Calculated properties

Formula & Space group & Theory & Energy relative to the composition-weighted average of MoOBr4 and MoOCl4 in their I4 forms [meV per atom] \\
\hline
Mo2O2Br3Cl5 & #1 & rev-vdW-DF2 & 2.783 \\
MoOBrCl3 & P1 & rev-vdW-DF2 & 1.584 \\